When the reaction La-O + NH3 → La-NH2 + H-O of one molecule with one La-O bond in a-La2O3 (one representative 2.46 Å bond, the attacked lanthanum having 7 O neighbours and the leaving O having 4 La neighbours at 104°, 106° and 135° from the bond, in the reacted configuration) is calculated with r2SCAN+rVV10 (remark: a learned potential made the glass; other bonds change too; the attacked bond doesn't fully break), the net atomic charge on the attacked La (Bader) is 2.09 e, the Bader charge on the leaving O atom is -1.36 e, the net Bader charge on the reacting molecule's N is -1.46 e and the q_Bader(transferred H) is 0.58 e.
When the reaction La-O + HCl → La-Cl + H-O of one molecule with one La-O bond in a-La2Si2O7 (at a typical 2.46 Å La–O bond (attacked La with CN = 6 to O, leaving O bound to 1 Si + 2 La, angles 120° and 132° to the bond), final state) is calculated with r2SCAN+rVV10 (remark: a learned potential made the glass; other bonds change too; the molecule falls apart with no barrier), the net atomic charge on the attacked La (Bader) is 2.24 e, the Bader charge on the leaving O atom is -1.47 e, the net Bader charge on the reacting molecule's Cl is -0.72 e and the q_Bader(transferred H) is 0.64 e.